Simulation summary

Calculations on monoclinic Ge5STe4 (Cm) with LDA yield a m_h* (harmonic average over directions) of 0.337 m₀.
Calculations on a sheet of WSeTe (-1% biaxial strain in its plane) with WC yield a m_h* (harmonic average over directions) of 0.580 m₀.
Calculations on rutile GeO2 (P42/mnm) with PBEsol yield a m_h* (harmonic average over directions) of 1.319 m₀.
With r2SCAN, we obtain for trigonal Mo2ScCsO8 (P-3m1) (uniaxially strained by -0.5% along [1-100]) (remark: doubtful) a m_h* (harmonic average over directions) of 3.477 m₀.
With r2SCAN, we obtain for orthorhombic Ti2ZrHfO8 (C222) (biaxially strained by +1% in the (100) plane) (remark: doubtful) a m_h* (harmonic average over directions) of 2.853 m₀.
With PBE+D3, we obtain for Ge3Si3N8 (Pm) (-1% biaxial strain in the (010) plane) a m_h* (harmonic average over directions) of 1.120 m₀.
With PBE, we obtain for orthorhombic Ge2SiN4 (Imma) (biaxially strained by -2% in the (001) plane) a m_h* (harmonic average over directions) of 0.946 m₀ and a mean in-plane normal stress in the tension-positive convention of -9.177 GPa.
Calculations on tetragonal TiZr2HfO8 (I-42m) (uniaxially strained by +0.8% along [001]) with PBE yield a m_h* (harmonic average over directions) of 1.712 m₀, an elastic strain energy of 0.487 meV per atom and a longitudinal stress in uniaxial tension (+) or compression (−) of 1.912 GPa.
Experimentally, unstrained SiC (α, hexagonal, P63mc) has a hole mass of 1 m_e. With r2SCAN, we obtain for trigonal SiC (P3m1) (under biaxial strain of +3% in the (10-10) plane, other dimensions fixed) a m_h* (harmonic average over directions) of 0.539 m₀.
With PBE+D3(BJ), we obtain for hexagonal GaInS2 (P-6m2) a m_h* (harmonic average over directions) of 0.350 m₀, a polycrystalline shear modulus in the Voigt-Reuss-Hill approximation of 18.50 GPa, an E_Hill of 46.68 GPa, a stiffness matrix element C11 of 89.14 GPa and a stiffness matrix element C12 of 27.27 GPa.
With PBE, we obtain for HfGeSi2O8 (I-4m2) a m_h* (harmonic average over directions) of 2.142 m₀.
Calculations on trigonal TiSiC2 (P3m1) (uniaxially strained by -2.4% along [11-20]) with LDA (remark: doubtful) yield a m_h* (harmonic average over directions) of 0.762 m₀.
Calculations on tetragonal TaAlPb2O6 (P4/mmm) with PBEsol yield a m_h* (harmonic average over directions) of 0.457 m₀.
With optB88-vdW, we obtain for LuAgF4 (R-3m) (remark: doubtful) a m_h* (harmonic average over directions) of 4.275 m₀.
Calculations on monoclinic Zn6MgO7 (C2/m) with PBEsol (remark: doubtful) yield a m_h* (harmonic average over directions) of 0.870 m₀.
Calculations on monoclinic Al2GaN2P (P2_1) (uniaxially strained by +3% along [100]) with PBE yield a m_h* (harmonic average over directions) of 0.472 m₀, an elastic strain energy of 8.046 meV per atom and a longitudinal stress in uniaxial tension (+) or compression (−) of 6.385 GPa.
With rSCAN, we obtain for orthorhombic GeSi7 (Amm2) (biaxially strained by -0.5% in the (100) plane) a m_h* (harmonic average over directions) of 0.209 m₀.
Calculations on In2Al5P7 (R3m) with PBEsol yield a m_h* (harmonic average over directions) of 0.352 m₀.
With TPSS, we obtain for brownmillerite-type In2Sr2O5 (uniaxially strained by -0.8% along [100]) (remark: doubtful) a m_h* (harmonic average over directions) of 0.756 m₀.
With r²SCAN+rVV10, we obtain for YAlO3 (C2/m) a m_h* (harmonic average over directions) of 2.474 m₀.
With r2SCAN, we obtain for orthorhombic Hf2BiKO6 (Pmm2) (uniaxially strained by +3% along [010]) (remark: doubtful) a m_h* (harmonic average over directions) of 1.773 m₀ and an elastic strain energy of 7.677 meV per atom.
Calculations on trigonal Ga4In4SSe7 (P3m1) (biaxially strained by +0.75% in the (0001) plane) with PBEsol+D3 yield a m_h* (harmonic average over directions) of 0.362 m₀.
Calculations on orthorhombic MoW3Se4Te4 (Pmm2) with rev-vdW-DF2 yield a m_h* (harmonic average over directions) of 1.081 m₀.
With PBE, we obtain for wurtzite AlP (P6_3mc) (with the lattice vectors of GaP) a m_h* (harmonic average over directions) of 0.434 m₀.